Task: estimate the ωB97M-V//ωB97X-D3(BJ) result for the gas-phase dissociative ionization e⁻ + C5F12 → n-C3F7 + C2F5⁺ + 2 e⁻ (parent molecule: perfluoropentane).
Answer: thermochemical threshold energy at 0 K 12.85 eV

Task: estimate the HSE06 result for interstitial Ru in diamond cubic Si (Fd-3m) (charge -1, spin 1/2, about D2d symmetry, nucleus: Ru with 10 Si at 2.44 to 2.73 Å, part of the defect and with the most spin) (remark: not checked against measurements).
Answer: quadrupole coupling eQVzz/h of ¹⁰¹Ru -85.3 MHz and field-gradient asymmetry η 0.00

Q: What does r2SCAN+rVV10 give for the reaction HfCp(OMe)3 → Hf(C5H5)(OMe)2* + OMe* (HfCp(OMe)3 = (cyclopentadienyl)trimethoxohafnium) at a full inhibitor layer of butanethiol (bound by BuSH → C4H9S* + ½ H2; 5.7 per nm²) on pristine Ru(0001) (1.57 nm² supercell) (remark: not checked against measurements; a structure isn't fully relaxed; from a constrained structure, not a true saddle)?
A: The transition-state energy (relative to the separated reactants) is 6.35 eV, the activation barrier (from the adsorbed state) is 6.90 eV and the shift of the transition-state energy by the inhibitor (inhibited less uninhibited surface, each at its best site) is 8.79 eV.

Task: estimate the r2SCAN+rVV10 result for the reaction MoCl5 → MoCl4* + Cl* at a full inhibitor layer of acetic acid (bound by AcOH + OH* → C2H3O2* + H2O; 6.7 per nm²), less one molecule per cell, on OH-terminated amorphous HfO2 (6.7 OH nm⁻²) (1.19 nm² supercell) (remark: an unconfirmed saddle; one patch of a glass that a learned potential made).
Answer: reacting Mo-O distance at the transition state 2.69 Å, reacting Cl-Hf distance at the transition state 3.52 Å, reacting Mo-Cl distance at the transition state 2.43 Å and reacting O-Hf distance at the transition state 1.91 Å

Task: estimate the HSE06 on r2SCAN+rVV10 geometries result for charge-compensated wurtzite Ga0.75Sc0.25N with 2.08% of the cation sites and 2.08% of the N sites vacant (unstressed, one Ga35Sc12N47 SQS, uniform polarity inversion across the flat-layer hexagonal state).
Answer: calculated band gap (at the transition state) 1.71 eV

Task: estimate the LAK ΔSCF on r2SCAN geometries result for a Ga atom (neighbours O at 1.86, 1.86, 1.87 and 1.90 Å; nearest metal Ga at 2.85 Å) in Ga2O3 in the amorphous state (sample 3, generated by quenching, no defect introduced) (remark: not checked against measurements; a learned potential made the glass).
Answer: core-level Ga 2p binding-energy shift (relative to its element's mean in the defect-free film) 0.22 eV

Q: What does r2SCAN-D4/SMD//B3LYP-D4 with no outer waters give for the aqueous conversion of [SbCl2(OH)(H2O)] (seesaw, singlet) to [SbCl2(OH)(H2O)2] (square pyramidal, singlet) (balanced with H2O(l)) (remark: not checked against measurements)?
A: The standard Gibbs energy change at 25 °C is 6.8 kJ/mol.

Q: What does r2SCAN+rVV10//rev-vdW-DF2 give for N2H4 adsorbed on Mo(321) (remark: the same calculation in rev-vdW-DF2 missed its lab check)?
A: The adsorption energy (negative if bound) is -2.05 eV and the formation energy (against NH3(g) and H2(g)) is 0.00 eV.

Q: What does ωB97M-V//ωB97X-D3(BJ) give for the oxidative addition reaction Pt(CH3)2(CO)2 + HCl → PtH(CH3)2Cl(CO)2 in the gas phase (remark: this method missed its lab check on transition metals' reaction enthalpies; the path may end in a higher isomer of the product)?
A: The reaction enthalpy at 298 K is 18.5 kJ/mol, the Gibbs energy of reaction at 100 °C and 1 bar is 72.1 kJ/mol, the Gibbs energy of reaction at 200 °C and 1 bar is 86.8 kJ/mol, the Gibbs energy of reaction at 300 °C and 1 bar is 101.5 kJ/mol and the Gibbs energy of reaction at 400 °C and 1 bar is 116.2 kJ/mol.

Q: What does detailed balance with unit sticking on rev-vdW-DF2 give for CH3 on the Si-terminated (111) surface of C54-phase TiSi2 (remark: this method missed its lab check on binding energies)?
A: The log10 of the desorption rate constant in s⁻¹ (200 °C) is -5.5, the log10 of the desorption rate constant in s⁻¹ (300 °C) is -1.7 and the log10 of the desorption rate constant in s⁻¹ (400 °C) is 0.9.

Task: estimate the transition-state theory with Eckart tunneling on r2SCAN-D4//ωB97X-D3(BJ) result for the gas-phase reaction MoOF4 + Si(NH2)(OSiH3)3 → MoO(NHSi(OSiH3)3)F3 + HF (second reactant: a molecular model of an amino group on oxide; surface modeled: silicon oxynitride) (remark: not checked against measurements).
Answer: log10 of the rate constant in cm³ molecule⁻¹ s⁻¹ (100 °C, high-pressure limit) -19.0, log10 of the rate constant in cm³ molecule⁻¹ s⁻¹ (200 °C, high-pressure limit) -18.4, log10 of the rate constant in cm³ molecule⁻¹ s⁻¹ (300 °C, high-pressure limit) -17.9 and log10 of the rate constant in cm³ molecule⁻¹ s⁻¹ (400 °C, high-pressure limit) -17.6

Task: estimate the ωB97X-D3(BJ) result for gaseous WH2Cl2⁻ (quartet, anion of: dichlorodihydridotungsten).
Answer: Hirshfeld charge on the W atom 0.10 e, Hirshfeld charge on each H atom -0.16 e, Hirshfeld charge on each Cl atom -0.39 e, Hirshfeld spin population on the W atom 2.61, Hirshfeld spin population on each H atom 0.04 and Hirshfeld spin population on each Cl atom 0.15

Task: estimate the r2SCAN-D4//ωB97X-D3(BJ) result for the gas-phase ion-pair formation e⁻ + In(OEt) → In⁺ + OEt⁻ + e⁻ (remark: not checked against measurements).
Answer: thermochemical threshold energy at 0 K 7.67 eV

Task: estimate the r2SCAN+rVV10 result for the reaction SiHMe3 → SiMe3* + H* (dissociative adsorption) on pristine Ir(111) surface (1.02 nm² surface cell) (remark: not checked against measurements).
Answer: reaction energy (from the separated reactants to the product) -1.92 eV and reaction energy (from the separated reactants to the product, at the best site found) -2.02 eV

Q: What does rev-vdW-DF2 give for Si_S in free-standing monolayer 2H-WS2 (remark: not checked against measurements)?
A: The formation energy when neutral (from diamond-structure Si and α-S) is 3.98 eV.

Task: estimate the ωB97M-V//ωB97X-D3(BJ) result for gaseous ZrHCl (name: chlorohydridozirconium).
Answer: Zr 5s share of the extra electron's orbital in the relaxed anion 57 %, Zr 4d share of the extra electron's orbital in the relaxed anion 37 %, share of the extra electron's orbital in the relaxed anion that lies outside the free atoms' occupied shells 6 % and root-mean-square radius of the extra electron's orbital in the relaxed anion 2.3 Å

Q: What does HSE06 on r2SCAN geometries give for a Zn atom (bonded to 5 O; 2.66 Å from the defect) at interstitial H (charge +1; as a hydroxyl; nearest metals In at 2.5 Å, Zn at 2.5 Å, Zn at 2.7 Å, Zn at 2.7 Å and In at 2.7 Å) in InGaZnO4 (amorphous, quench rate = 270 K/ps) (remark: such values missed their lab check; a learned potential made the glass; the sign means little, as η is near 1)?
A: The quadrupole coupling C_Q of ⁶⁷Zn is -9.0 MHz.

Task: estimate the optB88-vdW//rev-vdW-DF2 result for the reaction Ru(dmbd)(CO)3(g) + 3 [AlH(CH3)2]2(g) → RuAl6(s) + dmbd(g) + 3 CO(g) + 6 CH3(g) + 6 CH4(g) (dmbd: 2,3-dimethylbutadiene) (remark: this method missed its lab check, putting depositions too far uphill).
Answer: electronic reaction energy 9.95 eV, reaction free energy with each gas at 1 bar (200 °C) 2.27 eV, reaction free energy with each gas at 1 bar (300 °C) 0.76 eV and reaction free energy with each gas at 1 bar (400 °C) -0.72 eV

Q: What does r2SCAN+rVV10 give for SiHCl3 adsorbed on (2×1)-reconstructed Si0.5Ge0.5(100) with each dimer atom capped by one Cl (1.22 nm² supercell) (remark: not checked against measurements; one random arrangement of the alloy)?
A: The molecular adsorption energy (negative if bound) is -0.28 eV.

Task: estimate the harmonic transition-state theory on optB88-vdW//rev-vdW-DF2 result for the reaction Ru(cyclo[CCHCHCHCHCH])(chd)* → Ru(chd)* + cyclo[CCHCHCHCHCH]* on Al-terminated RuAl(100) (chd: 1,3-cyclohexadiene) (remark: the same calculation in rev-vdW-DF2 missed its lab check on barriers; the saddle has no imaginary mode on a rigid slab).
Answer: log10 of the forward rate constant in s⁻¹ (200 °C) 4.1, log10 of the forward rate constant in s⁻¹ (300 °C) 5.6, log10 of the forward rate constant in s⁻¹ (400 °C) 6.7 and log10 of the backward rate constant in s⁻¹ (300 °C, per site at unit coverages) 6.0

Q: What does HSE06 give for substitutional C on the O site (C(O)) in magnesium oxide (charge 0, spin 1, about D3d symmetry, nucleus: O with 6 Mg at 2.10 to 2.14 Å, 2.97 Å from the atom with the most spin, mean of 6 alike)?
A: The principal ¹⁷O hyperfine value (smallest in size) is -5.23 MHz, the principal ¹⁷O hyperfine value (middle in size) is -5.32 MHz, the principal ¹⁷O hyperfine value (largest in size) is -15.2 MHz and the core-polarization part of the isotropic ¹⁷O hyperfine coupling is 2.50 MHz.

Task: estimate the r2SCAN ΔSCF result for an O atom (bonded to 2 Zr at 2.14 to 2.37 Å and 2 Hf at 2.14 to 2.15 Å; 3.3 Å from the defect's centre; 3.9 Å into the orthorhombic Hf0.5Zr0.5O2 from the electrode's outer plane that the polarization points away from) at N on O's site (1.4 Å outside the electrode's outer plane that the polarization points away from) in a stack of TiN(111)/o-Hf0.5Zr0.5O2/TiN(111) capacitor (remark: atoms' shifts narrowly missed their lab check; one small model of the interface; the stack's own moments are left out; the oxide's binding energies are probably too high).
Answer: core-level O 1s binding energy (from the Fermi level, calibrated to one measured line) 531.67 eV

Task: estimate the ωB97M-V/SMD//B3LYP-D4 result for zinc–oxygen bond breaking in Zn(OH)(H2O)2–OIn(OH)2(H2O) on reaction with H3PO4 in water (cluster model of an oxide of indium, gallium, zinc or tin, for example IGZO or ITO) (+3 explicit H₂O, c(etchant) = 1 mol/L, metal first coordinates the entering group, alternative to the most favorable path found) (remark: this method missed its lab check; the metal has fewer neighbors than in many solids, so may react far more easily than its film; the metal may hold too few waters; ωB97M-V's barriers on metals are below measured ones; forms with a further bridge, which can be much lower, were left out).
Answer: Gibbs energy barrier at 25 °C (largest rise from the reactants or any minimum reached first) 34.0 kJ/mol

Task: estimate the LAK on r2SCAN geometries result for an O atom (bonded to 2 In and 2 Zn; 3.41 Å from the defect) at an O vacancy (charge +2; the missing O was bonded to 1 In and 3 Zn; nearest metals Zn at 2.0 Å, Zn at 2.0 Å, Zn at 2.3 Å, In at 2.7 Å and In at 3.3 Å) in indium zinc oxide (amorphous, 2 In per 1 Zn) (remark: such values missed their lab check; a learned potential made the glass).
Answer: quadrupole coupling C_Q of ¹⁷O -0.76 MHz

Task: estimate the r²SCAN result for a near-interface O vacancy with H incorporated in an amorphous Al2O3/bixbyite In2O3(001) stack (depth into In2O3 (bixbyite) from interface 1: 0.0 Å) (remark: one site in one model; the passivant doesn't stay bonded at the defect; a nearby site is lower; a lower state of another sort isn't counted; not checked against measurements).
Answer: binding energy (positive if bound) relative to interstitial H 7.3 Å into the bixbyite In2O3 (Fermi level at the VBM of bixbyite In2O3) -0.24 eV and binding energy (positive if bound) relative to interstitial H 7.3 Å into the bixbyite In2O3 (Fermi level at mid-gap of bixbyite In2O3) -0.24 eV

Task: estimate the PBEsol result for ZrO2:(Al,Ta) in the polar Pca2₁ phase, on 12.5% and 12.5% of cation sites respectively (stress-free, one Zr24Al4Ta4O64 SQS, monodomain, 1 = long axis, 3 = polarization direction with fluorite as the nonpolar reference) (remark: not checked against measurements).
Answer: piezoelectric constant e33 -1.80 C/m², piezoelectric constant e31 -2.90 C/m², piezoelectric constant e32 -2.03 C/m², piezoelectric constant e15 -0.47 C/m² and piezoelectric constant e24 0.70 C/m²

Q: What does ωB97X-D3(BJ) give for gaseous PHCl⁻ (singlet, anion of: chlorohydridophosphorus)?
A: The zero-point energy is 0.224 eV.

Task: estimate the ωB97X-D3(BJ) result for gaseous SnCl3(NEt2) (name: trichloro(diethylamido)tin).
Answer: largest Cl-Sn-N angle 114 degrees

Task: estimate the PBEsol result for Cd at a substitutional site (Cd(C)) in diamond (carbon) (q = -2) (remark: from a small supercell, whose images affect the defect strongly).
Answer: on-site force constant of Cd (in any direction) 41.5 eV/Å²

Q: What does HSE06 give for Cl on N's site in BN (F-43m) (with the pure elements as reservoirs) (remark: not checked against measurements)?
A: The formation energy with Fermi level at valence band top (charge -2) is 24.09 eV.

Task: estimate the PBEsol ΔSCF on r2SCAN+rVV10 geometries result for a C atom (in CH3; bonded to 3 H, and to Si of the surface) of reacted AlMe2Cl (split into CH3AlCl (on Ni and Si) and CH3 (on Si)) on pristine (010) facet of Pnma NiSi (smallest lattice constant b) (surface coverage 0.89 nm⁻²) (remark: not checked against measurements; the thin slab distorts; the surface is metastable, as it has a lower form; other products may be lower).
Answer: core-level C 1s binding-energy shift (relative to C bonded to 3 H and Al in gaseous AlMe2Cl, after adding the adsorbate-free surface's work function) -1.68 eV

Q: What does PBE0-D3(BJ)//ωB97X-D3(BJ) give for the gas-phase dissociative ionization e⁻ + WCp2 → WCp⁺ + Cp + 2 e⁻ (remark: not checked against measurements; a ground state's spin is unsure)?
A: The thermochemical threshold energy at 0 K is 12.06 eV.